DFT results

inverse Heusler CoFe2Ge, Cu at the Fe position (next to 4 Fe and 4 Ge), 25% Cu-doped by r²SCAN => D(E) averaged from about 0.4 eV below to about 0.4 eV above EF 0.457 states/eV per atom, spin polarization near the Fermi level -26.57 %, total spin magnetic moment of the cell 10.76 Bohr magnetons, maximum spin magnetic moment on a single atom 2.942 Bohr magnetons